First-principles data

[r²SCAN] BaCrPdAs2 (I-4m2): largest on-site spin moment (sphere-integrated) = 3.02 μ_B
[r2SCAN+rVV10] Cs3Sb (P63/mmc): 5p-projected electron count per Cs site in the occupied bands = 6.0, DOS-weighted average of E − E_VBM over occupied Cs 5p states = -10.01 eV, 5s-projected electron count per Sb site in the occupied bands = 1.8, DOS-weighted average of E − E_VBM over occupied Sb 5s states = -7.20 eV, 5p-projected electron count per Sb site in the occupied bands = 4.8, DOS-weighted average of E − E_VBM over occupied Sb 5p states = -0.43 eV
[r²SCAN] Li2Cu2HfS4 (C2/m): formation energy per atom = -1.2 eV atom⁻¹
[r2SCAN+rVV10] C6H10Cl6O2 (P21/c): incompressibility = 11 GPa
[r²SCAN] SrIrZn3 (P4/nmm): average volume per atom = 21 A^3/atom
[r2SCAN+rVV10] Ba5SiSb2 (Pnma): DOS effective mass m_d* of the conduction band = 1.0 mₑ, electron effective density of states (Nc) at 300 K = 2.5e+19 cm⁻³, energy separation to the next conduction band = 0.01 eV, hole effective mass = 1.2 mₑ, m_dh* = 1.9 mₑ, valence band effective density of states N_v at 300 K = 6.4e+19 cm⁻³
[r²SCAN] PtInSn (F-43m): interband ε_2 at 0.5 eV = 30, interband ε_2 at 0.75 eV = 25, interband ε_2 at 1 eV = 17, interband ε_2 at 1.25 eV = 14, interband ε_2 at 1.5 eV = 13, interband ε_2 at 2 eV = 12
[r²SCAN] Nb2Ru3Ir3 (Pmmm): volume-normalised absorption cross-section of a small spherical particle in water over 400–700 nm = 6.2 μm²/μm³, volume-normalised absorption cross-section of a small spherical particle in water over 700–1350 nm = 4.1 μm²/μm³
[r²SCAN] La5MgAl3 (P63/mcm): interband ε_2 at 0.5 eV = 61, interband ε_2 at 0.75 eV = 51, interband ε_2 at 1 eV = 41, interband ε_2 at 1.25 eV = 37, interband ε_2 at 1.5 eV = 29, interband ε_2 at 2 eV = 21
[r2SCAN+rVV10 shifted to the HSE06 gap] BaSrMgSb2 (Cmc21): static refractive index n(0) = 2.97, optical permittivity ε_opt = 8.80, 589 nm refractive index = 3.86, birefringence Δn at long wavelengths = 0.060, Δn at 589 nm = 0.406, photon energy at which the direct absorption coefficient reaches 1 μm⁻¹ = 1.59 eV
[r²SCAN] CaLa3Mg (C2/m): minimum Ca–Mg interatomic distance = 3.40 angstrom, minimum La–Mg interatomic distance = 3.45 angstrom, La–La nearest-neighbor distance = 3.59 angstrom
[r2SCAN shifted to the HSE06 gap] Rb3CaF6 (P-1): index of refraction at 589 nm along a principal axis tilted 37° from b = 1.41, real part of the refractive index at 589 nm with the electric field 51° off the a axis = 1.42, real part of the refractive index at 589 nm with the electric field 39° off the a axis = 1.97